## charge-compensated Ca-doped tetragonal Hf0.5Zr0.5O2 (P42/nmc) with Ca on 3.12% of cation sites and vacancies on 1.56% of O sites, +2% biaxial strain relative to the polar phase's (111) plane, lowest-energy orientation for this phase, one Zr16Hf15CaO63 SQS cell
r2SCAN+rVV10 results
remark: the tetragonal cell is distorted, and is tetragonal only on average
Z*(Ca), mean: 2.53 e
Z*(Hf), mean: 5.21 e
Z*(Zr), mean: 5.33 e
Z*(O), mean: -2.64 e

## charge-compensated Ca-doped tetragonal ZrO2 (P42/nmc) with Ca on 3.12% of cation sites and vacancies on 1.56% of O sites, 0% biaxial strain relative to the polar phase's (001) plane, lowest-energy orientation for this phase, one Zr31CaO63 SQS cell
r2SCAN+rVV10 results
Z*(Ca), mean: 2.54 e
Z*(Zr), mean: 5.40 e
Z*(O), mean: -2.70 e

## Pca2₁ HfO2 with Ca on 6.25% and Mo on 6.25% of the cation sites, fully relaxed, single Hf28Ca2Mo2O64 SQS
r2SCAN+rVV10 results
Z*(Ca), mean: 2.57 e
Z*(Hf), mean: 5.25 e
Z*(Mo), mean: 6.30 e
Z*(O), mean: -2.57 e

## charge-compensated Ca-doped tetragonal HfO2 (P42/nmc) with Ca on 3.12% of cation sites and vacancies on 1.56% of O sites, 0% biaxial strain relative to the polar phase's (001) plane, lowest-energy orientation for this phase, one Hf31CaO63 SQS cell
r2SCAN+rVV10 results
Z*(Ca), mean: 2.54 e
Z*(Hf), mean: 5.22 e
Z*(O), mean: -2.61 e

## wurtzite Al0.75Sc0.25N alloyed with Ca and Hf at 8.33% and 8.33% of the cation sites, respectively, fully relaxed, single Al28Sc12Hf4Ca4N48 SQS
r2SCAN+rVV10 results
mean Z*⊥(Ca), perpendicular to c: 2.16 e
mean Z*zz of Ca (z ∥ c): 2.23 e
mean Z*⊥(N), perpendicular to c: -2.78 e
mean Z*zz of N (z ∥ c): -2.97 e